Simulation summary

Formula  Space group  Theory  Result
Na2AgAcCl6  R3  r2SCAN+rVV10 shifted to the HSE06 gap  real part of the refractive index at 589 nm with the electric field perpendicular to c 1.74; index of refraction for c-polarized light (589 nm) 1.73
Ni2Rh2Zn3  C2/m  DFT (r2SCAN)  density of states at the Fermi energy 0.61 per eV per atom